DFT results

compound; system; functional; result
gaseous SnF(hmds); name: (bis(trimethylsilyl)amido)fluorotin; ωB97X-D3(BJ); "net Hirshfeld charge on the Sn atom 0.51 e; net Hirshfeld charge on the F atom -0.31 e; Hirshfeld partial charge on the hexamethyldisilazido ligand -0.20 e"
gaseous SnCl4(PH3)⁻; doublet, in loosely held pieces, anion of: tetrachloro(phosphine)tin; ωB97X-D3(BJ); "net Hirshfeld charge on the Sn atom 0.34 e; least positive Hirshfeld partial charge among the chlorine atoms -0.36 e; most positive chlorine Hirshfeld atomic charge -0.30 e; integrated spin density on the Sn atom (Hirshfeld partitioning) 0.40; minimum Hirshfeld spin population on any Cl atom 0.08; highest Hirshfeld spin population among the chlorine atoms 0.22"